Computed values

Task: estimate the BEEF-vdW, on RPBE's structures result for the (114) surface of SrNi2Sb2 (space group I4/mmm).
Answer: BEEF-vdW hydrogen adsorption energy E_ads -0.14 eV, BEEF-vdW sulfur adsorption energy E_ads -1.80 eV and hydrogen adsorption energy minus sulfur adsorption energy with the BEEF-vdW functional 1.67 eV

Q: What does BEEF-vdW, on RPBE's structures give for the (100) face of LiHfNi4 (space group F-43m)?
A: The BEEF-vdW hydrogen adsorption energy E_ads is -0.59 eV, the BEEF-vdW chlorine adsorption energy E_ads is -1.99 eV and the hydrogen adsorption energy minus chlorine adsorption energy with the BEEF-vdW functional is 1.40 eV.

Task: estimate the BEEF-vdW, on RPBE's structures result for the (010) face of Zr3BeO (space group Cmcm).
Answer: BEEF-vdW hydrogen adsorption energy E_ads -0.96 eV